Computed values

Crystal	System	Theory	Remark	Result
AlN(10-10) terminated by Al–NH$_2$ and N–H groups (one per surface Al and N, respectively)	reaction N-AlMe2* + NH2 → N-AlMe(CH2)* + NH3 (hydrogen abstraction by a radical; following N-H* + AlMe3 → N-AlMe2* + CH4; the grafted Al is bonded to one N and one NH2 of the surface), cell area 0.93 nm²	r2SCAN+rVV10	-	highest occupied level of the slab (before the step, relative to vacuum) -5.53 eV; lowest unoccupied level of the slab (before the step, relative to vacuum) -1.35 eV; change in the cell's outward dipole (at the transition state, from the surface before the step) 0.10 e Å
initially clean Si(111)-(2×2) adatom–rest-atom surface after adsorption of 10.4 H atoms per nm²	1.53 nm² supercell	r2SCAN+rVV10	a rebuilt layer, which a real surface needn't reach; this method missed its lab check on level shifts	highest occupied level of the slab (relative to vacuum) -4.91 eV; lowest unoccupied level of the slab (relative to vacuum) -3.63 eV
α-cristobalite SiO$_2$(101) featuring 4.9 non-geminal silanols per nm², after Cl-for-OH exchange of 3.7 per nm²	1.63 nm² supercell	r2SCAN+rVV10	-	highest occupied level of the slab (relative to vacuum) -8.53 eV; lowest unoccupied level of the slab (relative to vacuum) -1.76 eV
pristine (0001) facet of β-phase Si$_3$N$_4$	etch step NF3(g) → 3 F (each on 1 Si) + N (on 1 N), with the surface's Si-N parted (NF3 breaking its N-F bond), cell area 1.50 nm²	r2SCAN+rVV10	the surface is metastable, as it has a lower form	highest occupied level of the slab (before the step, relative to vacuum) -6.21 eV; lowest unoccupied level of the slab (before the step, relative to vacuum) -3.34 eV; change in the cell's outward dipole (with the products adsorbed, from the surface before the step) -0.25 e Å
Ge(111) with a single hydrogen atom chemisorbed on each first-layer germanium atom	etch step (*Ge)3GeH + HF(g) + H2O(g) → (*Ge)2GeHF + *GeH + H2O(g) (HF breaking the Ge-Ge back bond, with H2O as the proton's relay), cell area 1.25 nm²	r2SCAN+rVV10	its k-points omit Γ, so the gap may be too wide	highest occupied level of the slab (before the step, relative to vacuum) -4.69 eV; lowest unoccupied level of the slab (before the step, relative to vacuum) -3.21 eV; highest occupied level of the slab (after the step, with any gaseous product gone, relative to vacuum) -4.94 eV
(-111) surface of monoclinic HfO$_2$, bare at first, then loaded with 0.8 HF per nm²	1.31 nm² supercell	r2SCAN+rVV10	a rebuilt layer, which a real surface needn't reach	highest occupied level of the slab (relative to vacuum) -6.70 eV; lowest unoccupied level of the slab (relative to vacuum) -2.21 eV
initially bare wurtzite ZnO(10-10), after adsorbing 4.5 HF per nm²	1.34 nm² cell	r2SCAN+rVV10	a rebuilt layer, which a real surface needn't reach	highest occupied level of the slab (relative to vacuum) -6.75 eV; lowest unoccupied level of the slab (relative to vacuum) -5.42 eV
4H-SiC(0001), with one H on each top Si atom	etch step (*C)3SiH + CH3(g) → (*C)3Si• + CH4(g) (CH3• taking H), 0.98 nm² cell	r2SCAN+rVV10	on the hexagonally stacked one of this polytype's two terraces	highest occupied level of the slab (after the step, with any gaseous product gone, relative to vacuum) -5.37 eV; lowest unoccupied level of the slab (after the step, with any gaseous product gone, relative to vacuum) -3.63 eV; change in the cell's outward dipole (after the step, with any gaseous product gone, from the surface before the step) 0.00 e Å
clean (11-20) surface of AlN	neutral Ga atom on Al's site, cell area 1.07 nm²	r2SCAN+rVV10	its k-points omit Γ, so the gap may be too wide	highest occupied level of the slab (with Ga in the third atomic layer, relative to vacuum) -6.13 eV; lowest unoccupied level of the slab (with Ga in the third atomic layer, relative to vacuum) -2.07 eV; highest occupied level of the slab (with Ga in the fourth atomic layer, relative to vacuum) -6.10 eV; lowest unoccupied level of the slab (with Ga in the fourth atomic layer, relative to vacuum) -2.07 eV
initially bare (0001) surface of α-Al$_2$O$_3$ after O → 2 Cl exchange at 2.9 O sites per nm²	1.37 nm² supercell	r2SCAN+rVV10	-	highest occupied level of the slab (relative to vacuum) -8.06 eV; lowest unoccupied level of the slab (relative to vacuum) -3.90 eV
chlorine-passivated Si$_{0.5}$Ge$_{0.5}$(100)-2×1 surface with a single Cl bonded to every dimer atom	etch step (*Ge)SiCl3 + *Ge-Cl → *Ge-*Ge + SiCl4(g), where the two that stay were already bonded before the step (SiCl4 leaving, with a neighbour's Cl; once the site has reacted with 2 HCl), initial d(Si-Cl) = 2.03, 2.03, 2.04 Å and d(Si-Ge) = 2.43 Å at the reacting Si, 2.43 Å bond broken, cell area 1.22 nm²	r2SCAN+rVV10	includes the strain of a crowded layer; its k-points omit Γ, so the gap may be too wide; one random arrangement of the alloy	highest occupied level of the slab (before the step, relative to vacuum) -6.27 eV; lowest unoccupied level of the slab (before the step, relative to vacuum) -4.67 eV
unterminated a-InGaZnO$_4$ slab	etch step *InF + HF(g) → *InF-F + H (on 1 O) (HF splitting its H-F bond; once the site has reacted with 1 HF), at a site with one In that starts bonded to O at 1.98, O at 2.07, O at 2.15, O at 2.56 and F at 2.09 Å, 1.16 nm² cell	r2SCAN+rVV10	one patch of a glass that a learned potential made	highest occupied level of the slab (before the step, relative to vacuum) -6.80 eV; lowest unoccupied level of the slab (before the step, relative to vacuum) -5.05 eV; change in the cell's outward dipole (with the products adsorbed, from the surface before the step) -0.03 e Å
amorphous TiO2 with 4.1 OH per nm²	inhibitor layer of pyridine (bound by pyridine + H* → C5H6N*), 1.46 nm² cell, 0.7 molecules per nm²	r2SCAN+rVV10	one patch of a glass that a learned potential made	highest occupied level of the slab (relative to vacuum) -7.33 eV; lowest unoccupied level of the slab (relative to vacuum) -4.12 eV